Formula, Space group, Case, expt., Method, Remark, E_vac − E_VBM [eV]
(0001) ilmenite-type O3TiZn surface, R-3, 4.6 Å film, -, DFT-PBEsol, -, 6.03
Sn2H, -, "sheet, with Cl for the outermost H", -, r2SCAN+rVV10, -, 6.44
(100) AlIn2N3 surface, Cmc2_1, 15.3 Å film, -, PW91, -, 5.12
Sn2S3Se, Pm, "sheet, 2 layers", -, SCAN, doubtful, 6.73
BP, -, "(110) film, about 10 Å thick, with N for the outermost P", -, DFT-PBEsol, -, 4.91
(100) CuLaOS surface, P4/nmm, 7.9 Å film, -, DFT (LDA), -, 4.17
(11-20) AsGaInSb surface, R3m, 6.6 Å film, -, DFT-PBE, -, 4.78
SSb2SeTe, -, "neutral tellurium-site vacancy (VTe) (3-fold site) in a sheet, 20-atom cell", -, revPBE, doubtful, 4.85
Mg4ZnO5, Immm, "(001) surface, 7.5 Å film", -, RPBE, -, 4.05
(11-20) CuPt-ordered GaInSb2 surface, R3m, 9.1 Å film, -, PBE+D3(BJ), -, 4.59
(11-20) CuPt-ordered AlInP2 surface, R3m, 6.0 Å film, -, DFT-PBE, -, 5.46
S5SeW3, -, sheet, -, DFT-r2SCAN, doubtful, 5.92
(11-20) AsGaInN surface, P3m1, 7.4 Å film, -, RPBE+D3, -, 4.50
In3AlGa2Se6, -, sheet, -, revPBE+D3(BJ), doubtful, 5.99
(11-20) CdMgSe2 surface, P3m1, 8.5 Å film, -, DFT-PBEsol, -, 6.04
wurtzite GaN, P63mc, "(10-10) surface, 8.4 Å film", GaN (P63mc): ionisation energy 7.5 eV (p-type; sum of electron affinity and band gap), HSE06@PBE, -, 6.50
(11-20) Cd2SeTe surface, P3m1, 9.1 Å film, -, PBE+D3(BJ), -, 5.59
low cristobalite (O2Si), -, "(001) slab, 5.3 Å film", O2Si (amorphous): ionisation energy 9.4 eV, DFT-PBEsol, -, 7.61
Sb2SeTe2, Pm, "sheet, 2 layers", -, PBE+D3(BJ), doubtful, 4.97
(111) fluorite CdF2 surface, Fm-3m, 15.9 Å film, "CdF2 (Fm-3m): ionisation energy 11.7 eV (photoemission threshold, UPS)", PBE0@PBE, -, 10.39
(11-20) Si3Sn surface, R3m, "12.2 Å film, hydrogen-capped", -, DFT-HSE06, -, 4.90
(110) Cl6CsKSn surface, F-43m, 11.2 Å film, -, WC, -, 7.24
(0001) beta-N4Si3 surface, -, 5.8 Å film, -, DFT-PBEsol, -, 6.23
wurtzite ZnTe, P63mc, "(10-10) surface, 14.8 Å film", ZnTe (F-43m): ionisation energy 5.79 eV, DFT-PBE, -, 4.87